DFT results

crystal  system  method  remark  vertical level above valence band of amorphous ZrO2 (charge +1 to 0) [eV]  relaxation energy after the vertical transition (charge +1 to 0) [eV]  mass-weighted displacement ΔQ between the charge states (+1/0) [amu^½ Å]
O interstitial near the amorphous ZrO₂/amorphous Al₂O₃ interface  in amorphous Al₂O₃, 1.5 Å from interface 1, coordinated by 1 Al and 3 Zr in charge state +2 and by 3 Al and 1 Zr in charge state -2  hybrid DFT (HSE06)  one site in one model; a metastable level; the glass itself may hold the carrier; the defect moves or rebonds away from this site; its depth differs with its charge; this method missed its lab check; includes rebonding  2.87  2.29  16.5